Compound; System; Method; Remark; Result
normal Si-N bond near the interface of a nitrided SiO₂ layer on the polar faces of 4H-SiC; 0.3 Å into the amorphous SiO2 from interface 1, the Si face, (0001), of 4H-SiC against nitrided SiO2, total charge 0, reaction: Si-N + HF → Si-F + H-N; HISS; "one path at one site in one model; an end point may not be fully relaxed; more than one step, with one saddle converged; not checked against measurements"; reverse energy barrier 0.97 eV
otherwise clean GaN(101̄0) surface; "reaction SiH4(g) + NH2* → NH(SiH3)* + H2(g) (exchange with a surface group; the molecule's Si atom gives one of its own H atoms to the leaving group, and takes the surface's) at a surface Ga atom, H on an adjacent N, 1.32 nm² surface cell"; r²SCAN+rVV10; "not checked against measurements; a higher saddle may lie on the way; other bonds change too; the reference surface relaxed to a lower form; the saddle covers only a later part of the step; the saddle covers only part of the step; the surface rearranged as it relaxed"; reverse activation energy from the adsorbed products 1.91 eV
α-cristobalite SiO₂(101) with a single-silanol density of 4.9 nm⁻²; "reaction In-O-H* + GaMe3 → In-O-GaMe2* + CH4 (next cycle's ligand exchange; following O-H* + InMe3 → O-InMe2* + CH4 and then O-InMe2* + H2O → O-InMe(OH)* + CH4 and then O-InMe(OH)* + H2O → O-In(OH)2* + CH4; the grafted In is bonded to one O and one OH of the surface), computational cell spanning 1.63 nm^2"; RPBE//r²SCAN+rVV10; "r2SCAN+rVV10 missed its lab check on barriers; a barrierless path may exist; a higher saddle may lie on the way; the saddle covers only a later part of the step; the saddle covers only part of the step; the starting surface has a lower form"; reverse activation energy relative to the adsorbed products 1.14 eV
H-terminated Si(110) (one H per surface Si atom); "etch step (*Si)(*SiH)Si(OH)2 + H2O(g) + NH3(g) → (*Si)Si(OH)3 + *SiH2 + NH3(g) (H2O breaking the Si-Si chain bond, with NH3 as the proton's relay; once the site has reacted with 1 H2O), lateral cell size: 1.25 nm²"; HSE06-D3(BJ)//r²SCAN+rVV10 with a ωB97M-V cluster correction; "r2SCAN+rVV10 missed its lab check on barriers; a higher saddle may lie on the way; other bonds change too; the saddle covers only a later part of the step; the saddle covers only part of the step"; reverse barrier height (from an intermediate state) 1.68 eV
(110) surface of GaAs capped with one OH on each top-layer Ga and one H on each top-layer As; etch step *Ga + *OH + HCl(g) → *Ga-Cl + H2O(g) (HCl turning OH into H2O), in-plane supercell area: 1.35 nm2; r²SCAN+rVV10; "not checked against measurements; a higher saddle may lie on the way; the saddle covers only a later part of the step; the saddle covers only part of the step; the surface is metastable, as it has a lower form"; reverse activation energy from the adsorbed products 0.53 eV
hydroxylated anatase TiO₂(001) (4.7 terminal OH nm⁻²); "reaction O-H* + (O)2Ti(NMe2)2* → (O)3Ti(NMe2)* + HNMe2 (later ligand exchange; following O-H* + Ti(NMe2)4 → O-Ti(NMe2)3* + HNMe2 and then O-H* + O-Ti(NMe2)3* → (O)2Ti(NMe2)2* + HNMe2; the grafted Ti is bonded to two O of the surface), 1.28 nm² simulation cell"; ωB97M-V//r²SCAN+rVV10; "r2SCAN+rVV10 missed its lab check on barriers; a lower path may exist; other bonds change too; the proton has already passed before the step; the starting fragment isn't quite the equation's"; "reverse activation energy from the adsorbed products 1.36 eV; energetic span of the reaction path, desorption included (largest rise from any state to a later one) 1.41 eV"
an O vacancy near the interface of SiO2 on Ge(001); 0.5 Å into the amorphous SiO2 from interface 1, total charge 0, reaction: Si-Ge + H2 → Si-H + H-Ge; r²SCAN; "one path at one site in one model; an end point may not be fully relaxed; may include a change elsewhere in the stack; more than one step, with one saddle converged; not checked against measurements"; reverse energy barrier 1.64 eV
alpha-Al₂O₃(11̄02) bearing 8.2 terminal F/nm² and 8.2 bridging F/nm² after fluorination; etch step *AlF + *O + HF(g) + HF(g) → *AlF-F + *O-H + HF(g), where F is shared with Al (HF splitting its H-F bond over AlF and O, with a second HF as the proton's relay), at a site with one Al that starts bonded to O at 1.83, O at 1.85, O at 1.88, O at 1.94, O at 2.00 and F at 1.93 Å, 1.22 nm² cell; r²SCAN+rVV10; "not checked against measurements; a barrierless path may exist; a higher saddle may lie on the way; other bonds change too; the barrier may be largely the molecule's release from another site; the product isn't quite the equation's; the saddle covers only a later part of the step; the saddle covers only part of the step; the surface is metastable, as it has a lower form"; reverse activation energy relative to the adsorbed products 2.43 eV
clean (0001) face of β-Si₃N₄; reaction HfCl4 → HfCl3* + Cl* (dissociative adsorption), 1.50 nm² simulation cell; r²SCAN+rVV10; "this method missed its lab check on barriers; a higher saddle may lie on the way; other bonds change too; the saddle covers only a later part of the step; the saddle covers only part of the step"; barrier for the reverse reaction 2.14 eV
hydroxylated monoclinic HfO2(001), with 7.6 bridging OH per nm²; reaction O-H* + HfCl4 → O-HfCl3* + HCl (first ligand exchange), 1.06 nm² cell; ωB97M-V//r²SCAN+rVV10; "r2SCAN+rVV10 missed its lab check on barriers; a higher saddle may lie on the way; a lower path may exist; the saddle covers only a later part of the step; the saddle covers only part of the step"; reverse activation energy from the adsorbed products 0.69 eV
bare tetragonal SrTiO3(001), TiO2-ended; "etch step *TiCl + HCl(g) → *TiCl-Cl + H (on 1 O) (HCl splitting its H-Cl bond; once the site has reacted with 1 HCl), 1.21 nm² cell"; ωB97M-V//r²SCAN+rVV10; "not checked against measurements; a higher saddle may lie on the way; other bonds change too; the product isn't quite the equation's; the saddle covers only a later part of the step; the saddle covers only part of the step; the saddle may be that of another motion"; reverse activation barrier, E_a,rev 1.24 eV
hydroxylated monoclinic ZrO2(001), with 7.5 bridging OH per nm²; reaction O-H* + HfCl4 → O-HfCl3* + HCl (first ligand exchange), 1.07 nm² cell; rev-vdW-DF2//r²SCAN+rVV10; "r2SCAN+rVV10 missed its lab check on barriers; a higher saddle may lie on the way; a lower path may exist; the saddle covers only a later part of the step; the saddle covers only part of the step"; reverse activation energy from the adsorbed products 0.60 eV